DFT results

We ran PBEsol on InAlO3 in Cc and found that its formation energy per atom is -2.20 eV/atom.

We ran MACE-MPA-0+D3(BJ) (machine-learned potential) on Ga4Te2SeS in Cm and found that its formation energy per atom is -0.48 eV/atom.

When CaSnTa2O7 in Imma is calculated with SCAN (remark: doubtful: it includes the strain energy of another functional's geometry), the formation energy per atom is -2.86 eV/atom.

When SnPtS2Se2 in P2/m is calculated with LDA (remark: doubtful: it includes the strain energy of another functional's geometry), the formation energy per atom is -0.47 eV/atom.